Computed values

BaPt2As (I-42d); GGA-PBEsol (remark: without LO-TO splitting); top zone-centre optical mode 324 cm^-1
Cd4Zn2Se3STe2 (C2); HSE06; computed energy band gap 1.4 eV
Hg4Cd3Se2Te5 (R3m); r²SCAN; atomic volume 34 Å³/atom
Ca4TiSiO8 (Cmmm); HSE12 (remark: doubtful: it includes the strain energy of another functional's geometry); enthalpy of mixing ΔH_mix from the I4/mmm end members Ca2SiO4 and Ca2TiO4 -18.50 meV/atom
In2Al2P3Sb (Cm), same cell size and shape as In2Al2As3Sb; r²SCAN+SOC; computed smallest direct gap 0.735 eV
HfTaWMo (Pmmm); HSE06; atomic volume 17 Å³/atom
InGa2TeSe2 (P3m1), ε_biax = +2.4% in the (0001) plane; MACE-MPA-0+D3(BJ) (machine-learned potential); frequency of the lowest Γ-point optical mode (negative values denote imaginary frequencies) 17.25 cm^-1
Pd6Pt2Ag (Immm); r²SCAN; density of states within about 0.4 eV of the Fermi energy 1.422 states/eV per atom; ω_max(Γ) of the simulation cell 190.1 cm^-1; enthalpy of mixing ΔH_mix from the I4/mmm end members Pt8Ag and Pd8Ag -17.06 meV/atom
LaSnC (P4/nmm); GGA-PBEsol; formation energy per atom 0.3 eV atom⁻¹
Heusler MgPd2In; rVV10; density of states within about 0.2 eV of the Fermi energy 0.393 states/eV per atom; mean Fermi speed 9.402 10⁵ m/s
TaNi (P4/nmm), -0.75% biaxial strain in the (001) plane; r²SCAN; density of states within about 0.2 eV of the Fermi energy 0.504 states/eV per atom; mean Fermi speed 4.822 10⁵ m/s; E_strained − E_unstrained 1.569 meV/atom; direction-averaged in-plane stress σip (positive for tension) -2.371 GPa
Sn2TiS2Se4 (P-3m1); HSE12s; computed smallest direct gap 1.046 eV
Sc2Se3 (Pnma); HISS; computed smallest direct gap 1.078 eV; hole effective mass (harmonic mean over directions) 0.632 m_0; vs lab value: Sc2Se3 (Fddd): band gap 2.13 eV
SnSi2Ge3 (I-4m2); PET-OMat-S (machine-learned potential); frequency of the lowest Γ-point optical mode (negative values denote imaginary frequencies) 62.47 cm^-1
Mg3Pt2Au (P4/mmm), ε_biax = -1.5% in the (110) plane; r²SCAN (remark: without LO-TO splitting); top zone-centre optical mode 327 cm^-1
InAl2SbAs2 (Cm); PET-OMat-S (machine-learned potential); compression modulus 54 GPa